DFT results

Task: estimate the WC result for Na (I4/mmm, no. 139).
Answer: compression modulus 9 GPa
In experiments on Na (phase not stated), the bulk modulus is 6.8 GPa (measurement temperature between 1 and 300 K).

Q: What does DFT-PBEsol give for HfWN2 (P-6m2)?
A: The compression modulus is 322 GPa.

Task: estimate the MACE-MPA-0 (machine-learned potential) result for TiIrSi2 (titanium iridium silicide) (P4/mmm, no. 123) (remark: doubtful: it relaxed to a cell whose proportions differ from the given one's by over 8%).
Answer: compression modulus 235 GPa

Task: estimate the AM05 result for VFeP (vanadium iron phosphide) (F-43m, no. 216).
Answer: compression modulus 237 GPa

Q: What does DFT-PBEsol give for ScGaO3 (scandium gallium oxide) (R3c, no. 161)?
A: The compression modulus is 188 GPa.

Task: estimate the DFT (LDA) result for LaSc2S4I (P4/mmm).
Answer: compression modulus 59 GPa

Task: estimate the MACE-MPA-0 (machine-learned potential) result for chalcopyrite MgSiAs2.
Answer: compression modulus 69 GPa

Task: estimate the rigid-ion Morse (force field) result for Ba2CaSn3O9 (Cmmm).
Answer: compression modulus 155 GPa

Task: estimate the PET-MAD-S 1.6 (machine-learned potential) result for Ag4PbP10 (silver lead phosphide) (R3m, no. 160).
Answer: compression modulus 59 GPa

Q: What does DFT-PBEsol give for ordered Ta0.5Nb0.5P (Imm2, no. 44)?
A: The compression modulus is 212 GPa.

Task: estimate the GFN1-xTB (tight binding) result for ordered Al0.5Ga0.5P (P3m1, no. 156).
Answer: compression modulus 68 GPa

Task: estimate the DFT-PBEsol result for rock-salt HfN (Fm-3m).
Answer: compression modulus 294 GPa
In experiments on it, the bulk modulus is 260 GPa.

Task: estimate the PET-MAD-S 1.6 (machine-learned potential) result for Sn3As4 (tin arsenide) (P63/m, no. 176).
Answer: compression modulus 35 GPa

Task: estimate the PET-OMat-S (machine-learned potential) result for CsRbSnBr6 (cesium rubidium tin bromide) (F-43m, no. 216).
Answer: compression modulus 8 GPa

Task: estimate the GFN1-xTB (tight binding) result for 4H-SiC (initial space group P63mc).
Answer: compression modulus 204 GPa
In the lab, SiC (P63mc) shows a bulk modulus of 220 GPa (4H, 300 K).

Q: What does PBE+D3(BJ) give for ordered GaTe0.5Se0.5 (P-6m2, no. 187)?
A: The compression modulus is 29 GPa.